DFT (PBEsol) run on ordered Sc0.5Al0.5N in R-3m, +0.8% biaxial strain in the (0001) plane finished: a-axis lattice constant = 3.057 Å, cell parameter along the c axis = 14.65 Å, ρ_calc = 4.198 g/cm3, avg. NN distance rNN = 2.121 Å, shortest Sc nearest-neighbour distance = 2.201 Å, distance from scandium to the furthest atom in its first coordination sphere = 2.201 Å
DFT (PBEsol) run on indium(III) phosphide (InP), +0.75% biaxial strain in the (111) plane finished: a-axis lattice constant = 5.902 Å, ρ_calc = 4.711 g/cm3, avg. NN distance rNN = 2.549 Å, shortest In nearest-neighbour distance = 2.549 Å, distance from indium to the furthest atom in its first coordination sphere = 2.558 Å, lattice strain Δd/d0 of the (111) planes = -0.462 %; vs experiment: unstrained InP (F-43m): a = 5.869 Å (298 K), density = 4.79 g/cm³ (300 K)
DFT (PBEsol) run on barium metal-I, -1.2% uniaxial strain along [111] finished: a-axis lattice constant = 4.864 Å, ρ_calc = 3.963 g/cm3, avg. NN distance rNN = 4.177 Å, shortest Ba nearest-neighbour distance = 4.177 Å, distance from barium to the furthest atom in its first coordination sphere = 4.225 Å, average transverse strain = 0.060 %; vs experiment: unstrained Ba (Im-3m): density = 3.6 g/cm³ (298 K, from structural data); unstrained Ba (bcc, Im-3m): a = 5.01 Å (298 K)
DFT (PBEsol) run on aluminum arsenide (AlAs), +1% biaxial strain in the (111) plane finished: a-axis lattice constant = 5.709 Å, ρ_calc = 3.638 g/cm3, avg. NN distance rNN = 2.462 Å, shortest As nearest-neighbour distance = 2.462 Å, distance from arsenic to the furthest atom in its first coordination sphere = 2.476 Å, lattice strain Δd/d0 of the (111) planes = -0.532 %; vs experiment: unstrained AlAs (zincblende, F-43m): a = 5.661 Å (298 K), density = 3.76 g/cm³